{"compound": "CdCu2GeSSe3(010) surface", "space_group": "Cm, No. 8", "system": "4.0 Å slab", "method": "HSE06", "ionization potential (IP) [eV]": 6.23}
{"compound": "Si2GeN4", "space_group": "P21/m", "system": "(010) surface, 5.9 Å film", "method": "r²SCAN", "ionization potential (IP) [eV]": 6.37}
{"compound": "ordered PtS0.5Se0.75Te0.75", "system": "2D slab", "method": "SCAN+rVV10", "remark": "doubtful", "ionization potential (IP) [eV]": 4.37}
{"compound": "Pb5S2I6", "space_group": "C2/m, No. 12", "system": "2D slab, 1L", "method": "vdW-DF-cx", "ionization potential (IP) [eV]": 5.96}
{"compound": "Hf3Zr2Se10", "system": "sheet", "method": "HSE06", "ionization potential (IP) [eV]": 5.99}
{"compound": "Lu2CCl2", "space_group": "R-3m", "system": "sheet, 2 layers", "method": "PBEsol+D3(BJ)", "ionization potential (IP) [eV]": 5.73}
{"compound": "LuTeH", "space_group": "P-6m2", "system": "(11-20) surface, 3.9 Å film", "method": "r²SCAN", "ionization potential (IP) [eV]": 5.87}
{"compound": "Cs2IrClBr5", "space_group": "I4mm", "system": "(100) surface, 7.4 Å film", "method": "r²SCAN+D3(BJ)-ATM", "ionization potential (IP) [eV]": 6.11}